Computed values

According to ωB97M-V/SMD//B3LYP-D4 with no outer waters, the [Ce(C2HO4)(H2O)8]³⁺ complex in water (capped square antiprismatic, singlet, ligand bound by 1 carboxyl O, protonated at carboxyl O; ligand, in any protonation state: oxalate) has a Ce–O(carboxy) WBI of 0.89, a minimum Ce–water Wiberg bond order of 0.38 and a max Wiberg BO for Ce–aqua bonds of 0.45.